DFT results

Fe₇K₂O₁₁ (P1) / r2SCAN+U / heat of formation: -1.6 eV/atom
Ag₂NaPS₄ (I222) / r2SCAN+rVV10 / ρ: 3.97 g/cm^3 / formation energy with respect to competing phases: 6 meV/atom / cohesive energy of the solid: 3.43 eV/atom
F₁₀Mn₃Ni₂ (C2/m) / DFT-PBE / maximum local magnetic moment: 4.12 μB / saturation magnetization: 0.69 T / lowest energy among non-FM spin configurations, referenced to FM: -106 meV per magnetic atom
RbBiV2O6 (P4/mmm) / r2SCAN+U / calculated minimum direct energy gap: 1.60 eV